compound, case, theory, remark, net growth per cycle of tungsten at a deposition temperature of 200 °C [atoms/nm²], net growth per cycle of tungsten at a deposition temperature of 300 °C [atoms/nm²], net growth per cycle of tungsten at a deposition temperature of 400 °C [atoms/nm²]
"thermal ALD of tungsten films on W(110) from WF₆, with Si₂H₆ as the second reactant", "doses: 10 Pa for 2 s then 100 Pa for 10 s, with 5 s purges", a mean-field microkinetic model on rev-vdW-DF2 (worse than guessing on published processes), this model missed its lab check; some by-products' volatility is assumed; self-limited growth, 11, 11, 11